DFT (r2SCAN) run on HfZrMoZn (P4mm) finished: hafnium 5d occupation number per atom = 3.2, occupied Hf 5d band center relative to the Fermi level = -1.76 eV, zirconium 4d occupation number per atom = 3.2, occupied Zr 4d band center relative to the Fermi level = -1.67 eV, molybdenum 4d occupation number per atom = 5.5, occupied Mo 4d band center relative to the Fermi level = -1.56 eV
DFT (r2SCAN) run on Ca3IrCu (Pmmn) finished: iridium 5d occupation number per atom = 8.8, occupied Ir 5d band center relative to the Fermi level = -1.94 eV, copper 3d occupation number per atom = 9.8, occupied Cu 3d band center relative to the Fermi level = -2.91 eV
DFT (r2SCAN) run on Sr2Au3P (Fmmm) finished: volume = 24.4 Å3/atom
DFT (r2SCAN) run on Ba6Sn2N (P21/c) finished: compression modulus = 19 GPa
r2SCAN+rVV10 run on Y8Ge3Se3S (R-3m) finished: shortest Y–Ge distance = 2.83 Å, shortest Y–S distance = 2.85 Å, shortest Y–Se distance = 2.92 Å
r2SCAN+rVV10 run on (NH4)2C8O4F4 (C2/m) finished: stiffness coefficient c44 = 2.9 GPa, stiffness coefficient c55 = 19.9 GPa, stiffness coefficient c66 = 2.5 GPa, stiffness coefficient c15 = -5.6 GPa, stiffness coefficient c25 = -1.9 GPa, stiffness coefficient c35 = -2.1 GPa
hybrid DFT (HSE06) run on Tl2Pb(TeO3)2 (R-3m) finished: calculated smallest direct gap = 3.03 eV, calculated electronic band gap E_g with SOC included = 2.90 eV, calculated direct gap E_g,dir with spin-orbit coupling included = 2.90 eV
DFT (r2SCAN) run on CrMnAs2 (P-3m1) finished: bulk resistivity times mean free path along the axis where the product is largest = 17.3 ×10⁻¹⁶ Ω m², transport spin polarization P_t = 71 %
DFT (r2SCAN) run on Mg5Au4In (P4/mmm) finished: Im ε_inter at ħω = 3 eV = 3.4, Im ε_inter at ħω = 5 eV = 2.6
hybrid DFT (HSE06) run on RaCl4 (C2/m) finished: calculated band gap E_g = 3.82 eV
hybrid DFT (HSE06) run on Cs2CdZnF6 (Fm-3m) finished: calculated smallest direct gap = 5.75 eV, calculated electronic band gap E_g with SOC included = 5.75 eV
DFT (r2SCAN) run on PbInF4 (P-1) finished: electric field gradient V_zz at Pb = -17.7 ×10²¹ V/m², EFG asymmetry parameter η at the Pb site = 0.27
r2SCAN+rVV10 run on NO3Br (P212121) finished: Pugh's ductility index (B/G) = 2.63, longitudinal sound velocity = 2.71 km s⁻¹, transverse acoustic velocity = 1.36 km s⁻¹, v_m = 1.53 km s⁻¹, Debye temp. = 184 K, κ_ph,min = 0.49 W/(m·K)
DFT (r2SCAN) run on Ta3Rh (P4/mmm) finished: unscreened plasma frequency = 5.58 eV, v_F,rms = 5.26 ×10⁵ m/s, figure of merit ρ_0λ = 8.97 ×10⁻¹⁶ Ω m², lowest plasma frequency ω_p = 4.67 eV, maximum plasma frequency = 5.98 eV, electrical resistivity times electron mean free path (ρ·λ) for transport along the best axis = 7.89 ×10⁻¹⁶ Ω m²
DFT (r2SCAN) run on SnNb(PO4)2 (C2/m) finished: electron effective mass m* = 5.90 m0
r2SCAN+rVV10 run on RuBi4Br2 (C2/m) finished: Pugh's ductility index (B/G) = 2.71, longitudinal sound velocity = 1.87 km s⁻¹, transverse acoustic velocity = 0.93 km s⁻¹, v_m = 1.04 km s⁻¹, Debye temp. = 98 K, κ_ph,min = 0.21 W/(m·K)